Simulation summary

When Be5CdTe6 (P31m) is calculated with PET-OMAD-S (machine-learned potential), the bulk modulus is 54 GPa.

When Au₅GaSb (P4/mmm) is calculated with MACE-MPA-0 (machine-learned potential), the bulk modulus is 101 GPa.

When Nb₅Ag (P4/mmm) is calculated with GGA-PBEsol, the bulk modulus is 171 GPa.

When Pd₂ZnAl (P4/mmm) is calculated with GGA-PBEsol, the bulk modulus is 167 GPa.

We ran PET-OMAD-S (machine-learned potential) on ordered In₀.₆Al₀.₄N (I-4m2) and found that its bulk modulus is 156 GPa.

When CaB₂C₂ (Pnnm) is calculated with GGA-PBEsol, the bulk modulus is 130 GPa.

We ran GGA-PBEsol on CsNa₂BiF₆ (R3) and found that its bulk modulus is 28 GPa.

When HfTi3C2N2 (I4/mmm) is calculated with PET-OMAD-S (machine-learned potential), the bulk modulus is 255 GPa.

When NiAgAl (Cmcm) is calculated with GGA-PBEsol, the bulk modulus is 132 GPa.

When ordered K₀.₅Na₀.₅InI₀.₅Br₁.₅ (Pm) is calculated with GGA-PBEsol, the bulk modulus is 18 GPa.

We ran PET-OMAD-S (machine-learned potential) on Cs3TaO8 (I-42m) and found that its bulk modulus is 30 GPa.

We ran vdW-DF on K2NaBr3 (Immm) and found that its bulk modulus is 18 GPa.

When Au3Al2 (I4/mmm) is calculated with GGA-PBEsol, the bulk modulus is 140 GPa.

When Sc₃SbGa₄O₁₂ (P2) is calculated with GGA-PBEsol, the bulk modulus is 116 GPa.

When CsAlTe₂ (C2/c) is calculated with PET-OMat-S (machine-learned potential), the bulk modulus is 9 GPa.

When CaMgGe (P4/nmm) is calculated with HSE06, the bulk modulus is 49 GPa.

We ran SevenNet-0 (machine-learned potential) on Sc2SrSnO6 (R3) and found that its bulk modulus is 136 GPa.

When Hg₂SbI₂ (P-1) is calculated with PET-OMat-S+D3(BJ) (machine-learned potential), the bulk modulus is 16 GPa.

We ran r²SCAN on palladinite (PdO) and found that its bulk modulus is 181 GPa.

We ran r²SCAN on Ba₂BiI (R-3m) and found that its bulk modulus is 21 GPa.

We ran PET-MAD-S 1.6 (machine-learned potential) on FrK₃Br₄ (Cmmm) and found that its bulk modulus is 12 GPa.

When Sc2SnSi3O11 (P1) is calculated with rVV10, the bulk modulus is 47 GPa.

When LiLuPdSn (F-43m) is calculated with LDA, the bulk modulus is 107 GPa.

We ran PET-MAD-S 1.6 (machine-learned potential) on In3Al3P5Bi (P3m1) and found that its bulk modulus is 65 GPa.